First-principles data

compound  symmetry  functional  remark  ω$_{max}$(Γ) [cm⁻¹]
MgScGa  Pnma  PET-OMAD-S (machine-learned potential)  without LO-TO splitting  280
WSnS$_{3}$Se  Imm2, #44  MACE-MPA-0 (machine-learned potential)  without LO-TO splitting  362
CaMnAsH  P4/nmm, #129  SevenNet-l3i5 (machine-learned potential)  without LO-TO splitting  932
Sr$_{2}$Pd$_{2}$Ga  C2/c, #15  DFT (PBEsol)  without LO-TO splitting  202